DFT results

crystal & case & functional & remark & lower end of the Mo–Mo bond-length range [angstrom] & max. Mo-Mo bond distance [angstrom] & Mo–N bond length to the adsorbate [angstrom] \\
\hline
clean Mo(110) surface & surface Mo atom (bonded to 10 Mo, and to N of the adsorbate; 0.1 Å above the adsorbate-free surface's top heavy atom; one of 2 alike) beside the adsorbed product of the step SiMe3* → SiMe2* + Me* (earlier: SiMe3(NMe2) dissociates at its bond to NMe2), coverage 0.89 per nm² & r2SCAN+rVV10 & the product may have lower forms & 2.66 & 3.24 & 2.20 \\